Calculated properties

We ran hybrid DFT (HSE06) on MgAl2Po4 (No. 164) and found that its computed minimum direct band gap is 0.19 eV. We ran hybrid DFT (HSE06) on Cd2SnGeP4 (No. 82) and found that its computed minimum direct band gap is 1.47 eV and its computed Eg (with SOC) is 1.46 eV. We ran hybrid DFT (HSE06) on SrAu2O4 (I41/a) and found that its computed minimum direct band gap is 3.30 eV and its computed Eg (with SOC) is 3.17 eV. When Li3SbO4 (No. 13) is calculated with hybrid DFT (HSE06), the computed minimum direct band gap is 5.25 eV. We ran hybrid DFT (HSE06) on NaBiO2 (No. 15) and found that its computed minimum direct band gap is 1.84 eV. When Ba2Si3O8 (No. 4) is calculated with hybrid DFT (HSE06), the computed minimum direct band gap is 6.28 eV. We ran hybrid DFT (HSE06) on Ba4HfO6 (No. 167) and found that its computed minimum direct band gap is 4.51 eV and its computed Eg (with SOC) is 4.50 eV. When MgCd2O3 (No. 164) is calculated with HSEsol, the computed minimum direct band gap is 2.15 eV, the computed Eg (with SOC) is 2.11 eV, the crystallographic density Dx is 7.17 g/cm^3 and the energy relative to competing phases is 50 meV/atom. We ran hybrid DFT (HSE06) on Cs2TaNiSe4 (C2/c) and found that its computed minimum direct band gap is 2.44 eV and its computed Eg (with SOC) is 2.43 eV. We ran hybrid DFT (HSE06) on In2SnO5 (No. 63) and found that its computed minimum direct band gap is 3.09 eV, its crystallographic density Dx is 6.32 g/cm^3 and its energy relative to competing phases is 42 meV/atom. We ran HSE06+D3 on ScSbTe3 (No. 160) and found that its computed minimum direct band gap is 0.77 eV, its computed Eg (with SOC) is 0.14 eV, its crystallographic density Dx is 6.30 g/cm^3 and its energy relative to competing phases is 13 meV/atom. We ran hybrid DFT (HSE06) on layered LiRhO2 (No. 166) and found that its computed minimum direct band gap is 3.40 eV and its computed Eg (with SOC) is 3.40 eV.